Calculated properties

One NH3 molecule in TiSi2O6 (amorphous) was studied in transition-state theory on r2SCAN on r2SCAN+rVV10 geometries (remark: not checked against measurements; a learned potential made the glass; may hold only below about 10^-7 Pa; uncertain by an order of magnitude or more; a real film may be far more permeable; in some cells one of the path's saddles is unconfirmed, so the barrier may be too low, or a lower path may be missing, or counted from a lower form of the glass), where its log10 of the permeability in mol/(m s Pa) (dilute gas, 25 °C, median over 5 cells) equals -27.3.

One N2 molecule in Y2Si2O7 (amorphous) was studied in transition-state theory on r2SCAN+rVV10 (remark: not checked against measurements; a learned potential made the glass; uncertain by an order of magnitude or more; a real film may be far more permeable; in some cells a lower path may be missing), where its log10 of the permeability in mol/(m s Pa) (dilute gas, 25 °C, median over 5 cells) equals -71.1, its log10 of the permeability in mol/(m s Pa) (dilute gas, 200 °C, median over 5 cells) equals -50.6, its log10 of the permeability in mol/(m s Pa) (dilute gas, 400 °C, median over 5 cells) equals -40.2 and its log10 of the permeability in mol/(m s Pa) (dilute gas, 900 °C, median over 5 cells) equals -29.6.

Within transition-state theory on PBE0-D3(BJ) on r2SCAN+rVV10 geometries, one H2O molecule in Na2Si2O5 (amorphous) (remark: not checked against measurements; a learned potential made the glass; may hold only below about 10^-8 Pa; for the intact gas, which may also react with the glass; uncertain by an order of magnitude or more; a real film may be far more permeable; in some cells one of the path's saddles is unconfirmed, so the barrier may be too low, or a lower path may be missing) is found to have a log10 of the permeability in mol/(m s Pa) (dilute gas, 25 °C, median over 5 cells) of -21.1.

One triplet O2 molecule in amorphous SiOₓ with x = 1.75 (modelled as Si40O70) (at one cell's bottleneck, in a ring of 7 Si and 7 O atoms, centred 1.99 Å from the nearest atom of the undisturbed glass, closest contact O to O 2.49 Å) was studied in transition-state theory on r2SCAN+rVV10 (remark: not checked against measurements; the glass is a bond-switching model; the search can miss sites where the gas takes an electron or reacts; uncertain by an order of magnitude or more; a real film may be far more permeable), where its log10 of the permeability in mol/(m s Pa) (that cell's, dilute gas, 200 °C) equals -23.1, its log10 of the permeability in mol/(m s Pa) (that cell's, dilute gas, 400 °C) equals -20.7 and its log10 of the permeability in mol/(m s Pa) (that cell's, dilute gas, 900 °C) equals -18.1.

One Ar atom in amorphous La2Si2O7 (at one cell's bottleneck, in a ring of 3 La, 2 Si and 5 O atoms, centred 1.73 Å from the nearest atom of the undisturbed glass, closest contact Ar to La 2.68 Å) was studied in transition-state theory on r2SCAN+rVV10 (remark: not checked against measurements; a learned potential made the glass; bonds of the glass change; one of the path's saddles is unconfirmed, so the barrier may be too low; uncertain by an order of magnitude or more; a real film may be far more permeable), where its log10 of the permeability in mol/(m s Pa) (that cell's, dilute gas, 25 °C) equals -58.8, its log10 of the permeability in mol/(m s Pa) (that cell's, dilute gas, 200 °C) equals -42.3, its log10 of the permeability in mol/(m s Pa) (that cell's, dilute gas, 400 °C) equals -34.0 and its log10 of the permeability in mol/(m s Pa) (that cell's, dilute gas, 900 °C) equals -25.5.

One NH3 molecule in Si4O5N2 (amorphous) (at one cell's bottleneck, in a ring of 8 Si, 3 N and 5 O atoms, centred 2.03 Å from the nearest atom of the undisturbed glass, closest contact H to O 1.94 Å) was studied in transition-state theory on r2SCAN+rVV10 (remark: not checked against measurements; a learned potential made the glass; a lower path may be missing; uncertain by an order of magnitude or more; a real film may be far more permeable), where its log10 of the permeability in mol/(m s Pa) (that cell's, dilute gas, 200 °C) equals -32.7, its log10 of the permeability in mol/(m s Pa) (that cell's, dilute gas, 400 °C) equals -27.6 and its log10 of the permeability in mol/(m s Pa) (that cell's, dilute gas, 900 °C) equals -22.4.

One HF molecule in amorphous GeSe2 was studied in transition-state theory on r2SCAN on r2SCAN+rVV10 geometries (remark: not checked against measurements; a learned potential made the glass; may hold only below about 10^4 Pa; uncertain by an order of magnitude or more; a real film may be far more permeable; in some cells a lower path may be missing, or what the saddle joins is unconfirmed, or the top is approximate, as no saddle converged), where its log10 of the permeability in mol/(m s Pa) (dilute gas, 25 °C, median over 5 cells) equals -17.1.

One triplet O2 molecule in Zr2Al2O7 (amorphous) was studied in transition-state theory on r2SCAN on r2SCAN+rVV10 geometries (remark: not checked against measurements; a learned potential made the glass; the search can miss sites where the gas takes an electron or reacts; for the intact gas, which may also react with the glass; may be too low, as a cell with no path isn't counted; uncertain by an order of magnitude or more; a real film may be far more permeable; in some cells the gas is partly an ion, which semilocal DFT favours, or some of the gas's spin passes to the glass, or a lower path may be missing), where its log10 of the permeability in mol/(m s Pa) (dilute gas, 25 °C, median over 3 cells) equals -95.7, its log10 of the permeability in mol/(m s Pa) (dilute gas, 200 °C, median over 3 cells) equals -66.1 and its log10 of the permeability in mol/(m s Pa) (dilute gas, 400 °C, median over 3 cells) equals -51.0.